DFT results

Crystal & Space group & System & Method & Result \\
\hline
monoclinic Rb2LiLa(BO3)2 & P21/c, No. 14 & (001) surface plane, terminated by BO over Rb & DFT (r2SCAN) & energy of occupied surface states above the valence band maximum 0.69 eV; average surface stress (fxx + fyy)/2 (positive in tension) 0.3 N/m \\
perovskite KNiF3 & - & (110) surface plane, terminated by a half layer of F over KNiF & r2SCAN+U & energy of occupied surface states above the valence band maximum 0.42 eV; depth of empty surface states below the conduction band minimum 0.36 eV; average surface stress (fxx + fyy)/2 (positive in tension) 0.2 N/m \\
tetragonal Ag2MgSiS4 & I-4, No. 82 & (110) surface plane, terminated by a half layer of AgMg over S & DFT (r2SCAN) & energy of occupied surface states above the valence band maximum 0.16 eV; average surface stress (fxx + fyy)/2 (positive in tension) 0.4 N/m \\
RbH2PO3 & P21/c & (100) surface, ending in H over HO, P (out of RbPO), half a plane of O, RbO (out of RbPO), H and O & DFT (r2SCAN) & energy of occupied surface states above the valence band maximum 0.12 eV; average surface stress (fxx + fyy)/2 (positive in tension) 0.2 N/m \\
monoclinic C16H16I2O14Zn2 & C2, No. 5 & (10-1) surface plane, terminated by O (out of HO) over O (out of HO), 2 H, C (out of COI), OI (out of COI), H (out of HO), H (out of HO) and CH & r2SCAN+rVV10 & energy of occupied surface states above the valence band maximum 0.53 eV; average surface stress (fxx + fyy)/2 (positive in tension) -0.3 N/m \\
orthorhombic KNbO3 & Amm2, No. 38 & (010) surface plane, terminated by a half layer of O over KNbO & DFT (r2SCAN) & energy of occupied surface states above the valence band maximum 0.20 eV; average surface stress (fxx + fyy)/2 (positive in tension) -0.3 N/m \\
perovskite YGaO3 & - & (001) surface plane, terminated by O over 2 O and Y & DFT (r2SCAN) & energy of occupied surface states above the valence band maximum 0.11 eV; depth of empty surface states below the conduction band minimum 1.55 eV; average surface stress (fxx + fyy)/2 (positive in tension) 4.4 N/m \\
palmierite-type Sr3(PO4)2 & - & (01-15) surface plane, terminated by O over 2 O & DFT (r2SCAN) & energy of occupied surface states above the valence band maximum 0.32 eV; depth of empty surface states below the conduction band minimum 0.98 eV; average surface stress (fxx + fyy)/2 (positive in tension) 1.0 N/m \\
fluorite-type BaF2 & - & (110) surface plane, terminated by a half layer of BaF2 over BaF2 & DFT (r2SCAN) & energy of occupied surface states above the valence band maximum 0.24 eV; average surface stress (fxx + fyy)/2 (positive in tension) 0.3 N/m \\
monoclinic KVO2(SO4)·3H2O & P21, No. 4 & (100) surface plane, terminated by O over H, 2 O and S & DFT (r2SCAN) & energy of occupied surface states above the valence band maximum 0.60 eV; average surface stress (fxx + fyy)/2 (positive in tension) 0.4 N/m \\
monoclinic SiP2O7 & - & (110) surface plane, terminated by O over a half layer of O, O, PO, PO, a half layer of O and O & DFT (r2SCAN) & energy of occupied surface states above the valence band maximum 1.97 eV; depth of empty surface states below the conduction band minimum 0.18 eV; average surface stress (fxx + fyy)/2 (positive in tension) 2.3 N/m \\
monoclinic Ca2Ti3O8 & C2/m, No. 12 & (110) surface plane, terminated by O over O and CaTi & DFT (r2SCAN) & energy of occupied surface states above the valence band maximum 0.14 eV; average surface stress (fxx + fyy)/2 (positive in tension) 0.5 N/m \\
rhombohedral SrNi2(AsO4)2 & R-3, No. 148 & (01-12) surface plane, terminated by O over Ni & r2SCAN+U & energy of occupied surface states above the valence band maximum 0.19 eV; depth of empty surface states below the conduction band minimum 0.44 eV; average surface stress (fxx + fyy)/2 (positive in tension) 0.9 N/m \\
orthorhombic BaGe2 & - & (101) surface plane, terminated by Ge over BaGe3 & DFT (r2SCAN) & energy of occupied surface states above the valence band maximum 0.15 eV; average surface stress (fxx + fyy)/2 (positive in tension) 0.1 N/m \\
orthorhombic GeS2 & Fdd2, No. 43 & (100) surface plane, terminated by a half layer of Ge over S & r2SCAN+rVV10 & energy of occupied surface states above the valence band maximum 0.88 eV; average surface stress (fxx + fyy)/2 (positive in tension) 0.0 N/m \\
monoclinic Ba9La2S12 & C2/m, No. 12 & (13-3) surface plane, terminated by 2 S over Ba9La2S8 & r2SCAN+rVV10 & energy of occupied surface states above the valence band maximum 0.29 eV; average surface stress (fxx + fyy)/2 (positive in tension) 0.7 N/m \\
orthorhombic Zn2InPN4 & Pmn21, No. 31 & (120) surface plane, terminated by Zn over N, In (out of InN), N (out of InN) and ZnPN2 & DFT (r2SCAN) & energy of occupied surface states above the valence band maximum 0.12 eV; average surface stress (fxx + fyy)/2 (positive in tension) -0.2 N/m \\
calcium-ferrite-type CaCr2O4 & - & (101) surface plane, terminated by O over O and Cr & r2SCAN+U & energy of occupied surface states above the valence band maximum 0.85 eV; depth of empty surface states below the conduction band minimum 1.33 eV; average surface stress (fxx + fyy)/2 (positive in tension) 0.1 N/m \\
PtSnTe & P213 & (210) surface, ending in Te over Pt & DFT (r2SCAN) & energy of occupied surface states above the valence band maximum 0.16 eV; average surface stress (fxx + fyy)/2 (positive in tension) 0.2 N/m \\
orthorhombic Li2SnTeO6 & Pnn2, No. 34 & (100) surface plane, terminated by O over 2 O & DFT (r2SCAN) & energy of occupied surface states above the valence band maximum 0.65 eV; average surface stress (fxx + fyy)/2 (positive in tension) -0.7 N/m \\
10H-ZnS & P63mc, No. 186 & (21-30) surface plane, terminated by Zn3S3 over Zn4S4 & DFT (r2SCAN) & energy of occupied surface states above the valence band maximum 0.87 eV; average surface stress (fxx + fyy)/2 (positive in tension) 0.1 N/m \\
CdGeN2 & Pna21 & (010) surface, ending in N over CdGe & DFT (r2SCAN) & energy of occupied surface states above the valence band maximum 0.20 eV; average surface stress (fxx + fyy)/2 (positive in tension) -0.5 N/m \\
rhombohedral KPO2NH & R-3, No. 148 & (10-11) surface plane, terminated by O (out of O2N) over H, PNH, ON (out of O2N) and O & DFT (r2SCAN) & energy of occupied surface states above the valence band maximum 0.67 eV; depth of empty surface states below the conduction band minimum 0.27 eV; average surface stress (fxx + fyy)/2 (positive in tension) -0.2 N/m \\
triclinic SrV4O10 & P-1, No. 2 & (001) surface plane, terminated by O over 2 O, 2 O, O and 4 V & r2SCAN+U & energy of occupied surface states above the valence band maximum 0.15 eV; average surface stress (fxx + fyy)/2 (positive in tension) 3.2 N/m \\
Sr4Hf3O10 & I4/mmm & (100) surface, ending in Sr4Hf3O10 over Sr4Hf3O10 & DFT (r2SCAN) & energy of occupied surface states above the valence band maximum 0.42 eV; depth of empty surface states below the conduction band minimum 0.62 eV; average surface stress (fxx + fyy)/2 (positive in tension) 1.6 N/m \\
monoclinic Gd2Ge2O7 & C2/m, No. 12 & (010) surface plane, terminated by Gd over 2 O & DFT (r2SCAN) & energy of occupied surface states above the valence band maximum 0.38 eV; depth of empty surface states below the conduction band minimum 0.20 eV; average surface stress (fxx + fyy)/2 (positive in tension) 0.5 N/m \\
rhombohedral ZnCoF6 & R-3, No. 148 & (10-11) surface plane, terminated by a half layer of Zn over F & r2SCAN+U & energy of occupied surface states above the valence band maximum 0.74 eV; average surface stress (fxx + fyy)/2 (positive in tension) -1.2 N/m \\
NiP4O11 & P21/c & (010) surface, ending in O over O and O & r2SCAN+U & energy of occupied surface states above the valence band maximum 0.68 eV; depth of empty surface states below the conduction band minimum 1.28 eV; average surface stress (fxx + fyy)/2 (positive in tension) 0.2 N/m \\
tetragonal BaAgSF & P4/nmm, No. 129 & (102) surface plane, terminated by AgF over BaS & DFT (r2SCAN) & energy of occupied surface states above the valence band maximum 0.33 eV; average surface stress (fxx + fyy)/2 (positive in tension) 0.6 N/m \\
heterosite FePO4 & - & (010) surface plane, terminated by O over FePO2 & r2SCAN+U & energy of occupied surface states above the valence band maximum 0.17 eV; average surface stress (fxx + fyy)/2 (positive in tension) -0.5 N/m \\
rhombohedral Bi2Te3 & R-3m, No. 166 & (01-111) surface plane, terminated by Te (out of BiTe) over Bi (out of BiTe) and Te & r2SCAN+rVV10 & energy of occupied surface states above the valence band maximum 0.11 eV; average surface stress (fxx + fyy)/2 (positive in tension) 0.1 N/m \\
orthorhombic BaCrO4 & Pnma, No. 62 & (001) surface plane, terminated by O over O and Ba & DFT (r2SCAN) & energy of occupied surface states above the valence band maximum 0.20 eV; average surface stress (fxx + fyy)/2 (positive in tension) 0.6 N/m \\